Simulation summary

rev-vdW-DF2 run on CH3OH(ad) on a Ru(10-15) slab preloaded with 1.8 C5H4Et groups per nm², 1.69 nm² cell (remark: this method missed its lab check on clean surfaces) finished: energy of adsorption (negative = exothermic) = -0.77 eV
r2SCAN run on RuSi (Pm-3m), I migration by the interstitial mechanism, at rest I takes a site of Si and pushes that atom out (remark: not checked against measurements; the small cell strains the interstitial, raising its energy; the small cell strains the saddle, raising its energy) finished: Em (3D diffusion, without ZPE) = 1.80 eV, migration energy for three-dimensional diffusion including zero-point energy = 1.80 eV
ωB97M-V/C-PCM//B3LYP-D4 run on aqueous cleavage of the Si-O bond of Si-OH at a corner of the cage Si4O6, whose other corners bear H (a cluster model of SiO2) by water (helped by H3PO4), 3 further explicit waters, etchant at 1 mol/L, associative path (remark: this method missed its lab check; a structure keeps a stray imaginary mode) finished: free energy of intermediate 2 (an adduct) with respect to the isolated reactants at 25 °C = 65.8 kJ/mol
r2SCAN+rVV10 run on AsH3 adsorbate on a clean GaAs(110) substrate, coverage 0.74 per nm², intact finished: closest bonding distance of adsorbate As to surface Ga = 2.63 Å, largest adsorption-induced change in As-H bond length = -0.015 Å
r2SCAN with HSE06 band edges run on cubic Zn4SeS3 (P-43m, #215), Ge at the S position, an ordered alloy, in the growth that favours it most, with chemical potentials relative to the elements of 0 eV for Ge and -1.97 eV for S (remark: not checked against measurements) finished: midgap formation energy = 2.27 eV
r2SCAN run on 3C-SiC (F-43m) with Mn on 3.12% of the C sites (1.5×10²¹ cm⁻³), periodic array of neutral dopants, at the undoped r2SCAN lattice, site symmetry m, no spin-orbit coupling (remark: not checked against measurements; another form is close in energy, and other methods may prefer it; the valence band edge is ill-defined) finished: computed mean energy of the lowest minority-spin Mn d level in the gap (above the valence band edge) = 0.23 eV, computed bottom of the lowest minority-spin Mn d level in the gap (above the valence band edge) = 0.030 eV, computed top of the lowest minority-spin Mn d level in the gap (above the valence band edge) = 0.400 eV, filling of the lowest minority-spin Mn d level in the gap = 100 %, share on Mn of the lowest minority-spin Mn d level in the gap = 51 %
ωB97M-V//ωB97X-D3(BJ) run on gas-phase ion-pair formation e⁻ + Mg(tBu)2 → Mg(tBu)⁻ + tBu⁺ + e⁻ (remark: not checked against measurements) finished: Eth (thermochemical, 0 K) = 7.59 eV
r2SCAN run on interstitial H in amorphous In-Sn-Zn oxide (In:Sn:Zn = 4:1:1), charge +1, as a hydroxyl whose O is bonded to Zn at 2.13 Å, In at 2.23 Å, In at 2.27 Å, with the next O 1.96 Å from H (remark: a learned potential made the glass; this method's wavenumbers just missed their lab check) finished: harmonic O-H stretching frequency = 3582 1/cm, R_O-H = 0.973 Å, Bader charge of the hydrogen atom = 0.58 e
r2SCAN run on cubic C (Fd-3m, #227), cleavage along a (111) plane decorated with H interstitials, 36.48 H per nm² or 2 per primitive cell of the plane, neutral cell, cut between atomic planes 1.54 Å apart (remark: not checked against measurements; the guests by themselves already part the crystal) finished: rigid ΔW_sep per H atom (doped minus pure crystal) = -1.95 eV, theoretical cohesive strength for rigid-block separation = 0.50 GPa, peak traction change Δσ_max/σ_max,0 relative to the pure crystal = -99.5 %
HSE06 on r2SCAN geometries run on amorphous 1:2:1 indium-gallium-zinc oxide, O atom (bonded to 2 Ga and 1 Zn; 2.92 Å from the defect) at an O vacancy (charge 0; the missing O was bonded to 2 Ga and 2 Zn; nearest metals Ga at 1.3 Å, Zn at 1.8 Å, Zn at 2.0 Å, Ga at 2.4 Å and Ga at 3.2 Å) (remark: such values missed their lab check; a learned potential made the glass; includes a lasting rearrangement of the glass) finished: ¹⁷O NMR quadrupolar coupling parameter C_Q = 4.47 MHz
LDA on r2SCAN+rVV10 geometries run on free-standing (-111) slab of monoclinic (P21/c) HfO2 with 6 cation layers, with 2 H2O taken up on each face, doped with 1 La for Hf and 1 interstitial H per 44 Å² cell, dopants in the middle layers (remark: not checked against measurements; sensitive to the arrangement of H) finished: absolute change in vacuum-level offset upon doping = 0.61 eV
B3LYP-D4/C-PCM run on fourth transition state in the aqueous cleavage of the Ge-O bond of Ge(OH)3-OSiH3 (a cluster model of SiGe's oxide) by water, 6 further explicit waters, in pure water, associative path; at this point: Ge-O breaks finished: Ge–O distance to the leaving group = 2.368 Å, imaginary frequency magnitude = 82 1/cm
PBEsol run on hydroxylated alpha-Al2O3 (0001) carrying 15.3 × 10¹⁴ bridging OH/cm², band of the O-H stretch of weakly hydrogen-bonded OH bonded to two Al (the 2nd highest in wavenumber of 3 such; 2 modes per cell) at the reacting site after the step Ru(dmbd)(CO)3 → Ru(dmbd)(CO)2* + CO (dmbd = 2,3-dimethylbutadiene), 1.4 nm² cell (remark: such values missed their lab check in r2SCAN+rVV10; the product may have lower forms) finished: mean harmonic wavenumber weighted by IR intensity = 3661 1/cm
PBEsol on HSE06 geometries run on wurtzite AlN, Be at the Al position complexed with Zr at the Al position, charge +1, spin 1/2, about C1 symmetry, nucleus: N with 4 Al at 1.89 to 1.90 Å, 2.87 Å from the atom with the most spin finished: ¹⁴N isotropic hyperfine coupling constant = 2.62 MHz, dipolar hyperfine coupling T of ¹⁴N (A∥ = A_iso + 2T) = 3.18 MHz, ¹⁴N quadrupole coupling constant e²qQ/h = 0.30 MHz, ∫(ρ↑ − ρ↓) dV over the atom's Voronoi cell = 0.060 electrons
PBEsol on HSE06 geometries run on m-ZrO2, Nb at the Zr position, charge 0, spin 1/2, about C1 symmetry, nucleus: Zr with 7 O at 2.04 to 2.28 Å, 3.32 Å from the atom with the most spin (remark: not checked against measurements) finished: quadrupolar coupling constant of ⁹¹Zr = -22.5 MHz
r2SCAN-D4//ωB97X-D3(BJ) run on the gas-phase ligand exchange Ir(hfac)(CO)2 + SiH2Cl2 → IrCl(CO)2 + SiH2ClOC(CF3)(CHC(CF3)(O)), hfac: hexafluoroacetylacetonate (remark: not checked against measurements; the saddle lies below the separated products) finished: activation enthalpy at 298 K relative to the separated reactants on the singlet surface = 97.1 kJ/mol
HSE06 on r2SCAN geometries run on a-InGaZnO4 model prepared by cooling at 3 K/ps, O atom (bonded to 2 In and 1 Zn at 1.93 to 2.09 Å), defect-free, quenched sample 6 (remark: such values missed their lab check; a learned potential made the glass) finished: ¹⁷O NMR quadrupolar coupling parameter C_Q = 4.19 MHz
HISS run on monoclinic HfO2, In at the Hf position complexed with H in an interstitial position, net spin 1 μB at charge +1 and 0 μB at charge 0 (remark: the host also self-traps holes; such values missed their lab check) finished: vertical absorption energy for exciting a valence band electron to the defect at charge +1 = 2.50 eV
r2SCAN run on indium zinc oxide (amorphous, 2 In per 1 Zn), In atom (bonded to 6 O; 3.70 Å from the defect) at an O vacancy (charge 0; the missing O was bonded to 2 In and 1 Zn; nearest metals In at 1.5 Å, In at 1.9 Å, Zn at 2.1 Å, Zn at 3.6 Å and In at 3.6 Å) (remark: such values missed their lab check, which had only other elements; a learned potential made the glass; includes a lasting rearrangement of the glass) finished: ¹¹⁵In C_Q = 258 MHz, ηQ = 0.83
ωB97M-V/C-PCM//B3LYP-D4 run on the aqueous oxidation of the Si-Ge bond of Si(GeH3)(SiH3)(OH)-GeH3 (a cluster model of SiGe) by HO2⁻, 3 further explicit waters, etchant at 1 mol/L, multistep oxidation (remark: this method missed its lab check; the change with temperature is unreliable; ωB97M-V's barriers for Ge and SiGe are far above those from measured etch rates) finished: log10 of the Eyring rate constant per bond (s⁻¹) at 80 °C and 1 M etchant = 8.1
r2SCAN on r2SCAN+rVV10 geometries run on non-crystalline GeSe, reaction Ge-Ge + H2 → Ge-H + H-Ge of one molecule with one Ge-Ge bond, at one 2.7 Å bond picked for a low transition state, with the attacked Ge bonded to 3 Se and 1 Ge, and the leaving Ge to 2 Se and 2 Ge at angles of 101°, 113° and 127° to the bond (remark: barely checked against measurements; a learned potential made the glass; other bonds change too; probably about 0.2 eV too low, to judge by coupled cluster on molecules) finished: E(TS) − E(free molecule) − E(empty glass) = 0.96 eV, transition-state energy above the molecule's lowest state beside the bond = 0.41 eV
optB88-vdW//rev-vdW-DF2 run on reaction Ti(N(CH3)2)3(Cp)* → Ti(N(CH3)2)2(Cp)* + N(CH3)2* on Si-terminated C54-TiSi2(111) precovered with 17.6 Ti per nm², 1.82 nm² cell (remark: the same calculation in rev-vdW-DF2 missed its lab check on clean surfaces' barriers; the program warned about an electronic state; an adsorbed state may be short-lived; the surface itself rearranges) finished: activation barrier relative to the adsorbed reactant = 0.57 eV
r2SCAN run on cubic Sc2O3 (Ia-3, #206), Al at the Sc position complexed with F at the O position, charge +1, C1 symmetry, atom: the defect's F, with 3 Sc, 1 Al and 3 O as neighbours finished: Einstein frequency along the stiffest axis (all other atoms fixed) = 375 1/cm, middle principal Einstein frequency of the atom with the rest of the lattice held fixed = 299 1/cm, ν̃_E (softest axis, all other atoms fixed) = 196 1/cm
TASK on r2SCAN geometries run on Sn-substituted InN (P63mc, In-site dopant fraction 6.25%, dopant concentration 2.0×10²¹ cm⁻³), periodic array of neutral dopants, at the undoped r2SCAN lattice, no spin-orbit coupling (remark: not checked against measurements) finished: EF − E_CBM = 2.078 eV